First-principles data

With GGA-PBEsol, we obtain for a 2D slab of GeRhTe3 an electron affinity (EA) of 4.36 eV.
Calculations on LaTa3O9 (Pnma) with HSE yield a calculated maximum gap around the Fermi energy of 4.265 eV and a calculated electronic gap between occupied and empty levels of 4.265 eV. In the lab, LaTa3O9 (perovskite) shows a band gap of 3.87 eV.
With GGA-PBEsol, we obtain for a (001)-oriented slab of Ni2Al5 (roughly 10 Å in thickness, outermost Al sites occupied by Ti) a vacuum work function of 3.93 eV.
With GGA-PBEsol, we obtain for the (001) surface of Ni2PtF8 (C2/m) (4.2 Å film) (remark: not the ground state) a net magnetization of 0.36 μB per atom.